Calculated properties

Within r2SCAN+rVV10, Zn3MnS4 in I-42m, no. 121 is found to have a volume of 19.9 Å³ per atom. Within DFT-r2SCAN, Sm2Pt2O7 pyrochlore is found to have a volume of 12.6 Å³ per atom. Within Boltzmann equation in r2SCAN+rVV10, with Mg's mass set to 112.4, chalcopyrite MgSiAs2 (temperature: 300, mass of: Mg, mass: 112.4) is found to have a share of the lattice thermal conductivity that is tunnelling between modes at 300 K by the Boltzmann equation in r2SCAN, with one element's mass changed of 1.06 %, a share of the heat-carrying phonons' scattering that is by four-phonon collisions at 300 K by the Boltzmann equation in r2SCAN, with one element's mass changed of 8.9 %, a free path beyond which half of the heat is carried at 300 K by the Boltzmann equation in r2SCAN, with one element's mass changed of 225.8 nm, a lattice thermal conductivity along a at 300 K by the Boltzmann equation in r2SCAN, with one element's mass changed of 10.42 W/(m K), a lattice thermal conductivity along b at 300 K by the Boltzmann equation in r2SCAN, with one element's mass changed of 10.42 W/(m K) and a lattice thermal conductivity along c at 300 K by the Boltzmann equation in r2SCAN, with one element's mass changed of 9.28 W/(m K). SrZn2O3 in Immm, no. 71 was studied in r2SCAN0, where its volume equals 12.1 Å³ per atom. Within DFT-r2SCAN, PaPt2Al in P6_3/mmc, no. 194 is found to have a resistivity times mean free path of 15.4 10⁻¹⁶ Ω m², a resistivity times mean free path, along the best axis of 12.9 10⁻¹⁶ Ω m², a resistivity times mean free path, along the worst axis of 17.1 10⁻¹⁶ Ω m² and a spin polarisation of the current, negative for the minority spin of 0.00 %. Hf2Hg (105) in I4/mmm, no. 139 was studied in r2SCAN+rVV10, where its work function equals 4.15 eV. Bi3OTe3 in P6_3/m, no. 176 was studied in DFT-HSE06, where its calculated band gap equals 0.00 eV. Within HSE06+D3, Gd2ICl5 in Pm is found to have a share of the heat-carrying phonons' scattering that is by four-phonon collisions at 300 K by the Boltzmann equation in HSE06 of 9.5 % and a free path beyond which half of the heat is carried at 300 K by the Boltzmann equation in HSE06 of 15.8 nm.